First-principles data

Hf(OEt)4 adsorbed on hydroxylated anatase TiO2(001), with 4.7 terminal OH per nm², non-dissociative adsorption, θ = 0.39 nm⁻² by RPBE-D3//r2SCAN+rVV10 (remark: not checked against measurements; the real surface's reconstruction is left out; counts from the monomer, though the vapour can be largely dimers) → adsorption energy (negative if bound) -1.85 eV
silylation channel of the gas-phase IrCl3 + SiH2Cl2 reaction leading to Ir(SiHCl2)Cl2 + HCl by transition-state theory with Eckart tunneling on ωB97M-V//ωB97X-D3(BJ) (remark: not checked against measurements; overstated, as the saddle lies below the reactants; strong spin-orbit coupling is left out) → log10 k_HPL at 100 °C (k in cm³/molecule/s) -9.6, log10 k_HPL at 200 °C (k in cm³/molecule/s) -9.9, log10 k_HPL at 300 °C (k in cm³/molecule/s) -10.5, log10 k_HPL at 400 °C (k in cm³/molecule/s) -11.0
non-crystalline In–Ga–Zn oxide with [In]:[Ga]:[Zn] = 1:1:4, O atom (bonded to 1 In, 1 Ga and 2 Zn; 3.16 Å from the defect) at an O vacancy with one H 2.1 Å away (charge -1; as H on metal; the missing O was bonded to 1 Ga and 2 Zn; the metals nearest to the vacant site are Ga at 1.5 Å, Zn at 1.6 Å, Zn at 1.9 Å, Ga at 3.3 Å and Zn at 3.4 Å) by r²SCAN (remark: such values missed their lab check; a learned potential made the glass; it may ionize in a larger cell; metals trap two of the electrons, and in HSE06 such forms are almost never as stable as charge +1) → ¹⁷O quadrupolar coupling constant C_Q -2.35 MHz, quadrupolar asymmetry parameter ηQ 0.66
gaseous Rh(CH3)3 by ωB97X-D3(BJ) → dipole moment 1.23 D
wurtzite AlN with Y on 25% of the cation sites, with the dopants filling adjacent basal planes in turn, stress-free, Al36Y12N48 cell, uniform polarization reversal through the layered hexagonal structure by r2SCAN+rVV10 → transition-state volume per cation 23.77 Å3, c/a ratio at the transition state 1.189, computed band-gap energy (at the transition state) 1.8 eV
H interstitial near the o-HfO2(100)/a-Al2O3 interface, 3.5 Å inside a-Al2O3 from interface 1, coordinated by 1 O (q = +1) or 2 Al (q = -1) by HSE06 (remark: one site in one model; this method missed its lab check) → isotropic hyperfine coupling constant A_iso of the 1H nucleus with the most spin density, charge state 0 1073.5 MHz
HfO2 (space group Pca21), Fe_i by DD-RSH-CAM (remark: a lower state may be missing; a further charge may be stable; this method missed its lab check) → lowest stable net charge -2 e
beta-Ga2O3 (space group C2/m), Pd on Ga's site, octahedral Ga site, charge +1 by PBEsol → minimum palladium–oxygen separation r_min 1.98 Å, bond-stretching force constant k between Pd and its nearest O neighbor 11.9 eV/Å², distance from Pd to each of its 2nd to 4th closest O neighbours 1.99 Å, bond-stretching force constant between palladium and each of its 2nd to 4th closest oxygen atoms 11.1 eV/Å², Pd–O distance (5th to 6th nearest O atoms) 2.02 Å, k_stretch(Pd–O) for the 5th–6th nearest O 9.1 eV/Å²
AlNi (space group Pm-3m), step kink (step edge ∥ [1-11]) on the (110) surface, non-reconstructed vicinal (6 5 -2), kinks 8.3 Å apart, terraces 7.7 Å wide, Al-rich kink (ΔN_Al = +0.5 vs. crystal plus terraces), Al site with CN = 13 (cutoff 2.98 Å) by PBEsol → atomic shift from the bulk-truncated position perpendicular to the vicinal plane (positive toward the vacuum) 0.08 Å, average relative bond-length change Δd/d_bulk 0.0 %
clean m-ZrO2(-111), F atom (bonded to 2 Zr of the surface) of the adsorbed product of the step WF5* → WF4* + F* (earlier: WF6 dissociates at its bond to F), adsorbed at a surface density of 0.75 × 10¹⁴ per cm² by r2SCAN+rVV10 (remark: the product may have lower forms) → minimum F–Zr bond distance to the substrate 2.12 Å, maximum bond length r_max(F–Zr_surf) 2.16 Å, height h above the top non-H atom of the adsorbate-free slab 0.0 Å
cubic SrTiO3 (space group Pm-3m), Ga on Ti's site by r2SCAN with HSE06 band edges (remark: the host's gap is unsure; the carriers probably lie mostly on the host's atoms; this method missed its lab check) → (+1/−1) transition level above the valence band 0.43 eV, (+1/−1) transition level below the conduction band 2.90 eV
wurtzite GaN (space group P63mc), interstitial N next to interstitial N, charge 0, C1 symmetry by RPBE at r2SCAN's lattice → nitrogen–nitrogen bond distance (shortest in the defect centre) 1.247 Å
amorphous InZnO_x (In/Zn = 5/1), O atom (bonded to 3 In; 3.26 Å from the defect) at an O vacancy holding one H (charge +1; as H on metal; the missing O was bonded to 3 In; nearest metals In at 2.1 Å, In at 2.3 Å, In at 2.4 Å, Zn at 3.1 Å and In at 3.8 Å) by LAK on r2SCAN geometries (remark: such values missed their lab check; a learned potential made the glass) → ¹⁷O quadrupolar coupling constant C_Q -4.65 MHz
pristine Mo(110) slab, band of the twist of CH2 bonded to C and Ru (mixed with the rock of CH2 bonded to C and Ru; the lower in wavenumber of 2 such; one mode per cell) at the reacting site after the step Ru(dmbd)(CO)3 → Ru(dmbd)(CO)2* + CO* (dmbd = 2,3-dimethylbutadiene), lateral cell size 1.1 nm² by r2SCAN+rVV10 (remark: the product may have lower forms) → share of the assigned vibration in the band 54 %
the reaction Hf(NH3)Br2* → Hf(NH3)Br* + Br* on Hf/N-terminated HfN(100) by optB88-vdW//rev-vdW-DF2 (remark: this method puts whole depositions too far uphill) → surface reaction energy ΔE, each adsorbate in its own cell 0.66 eV
GeTe (space group R3m), polar rhombohedral structure, in hydrostatic tension by r²SCAN (remark: not checked against measurements; the functionals may not fail in the same way) → ideal hydrostatic tensile strength (first maximum of the true stress) 1.70 GPa, mean linear engineering strain at peak stress 4.4 %, ideal-strength-to-triaxial-modulus ratio σid/(3B) 0.021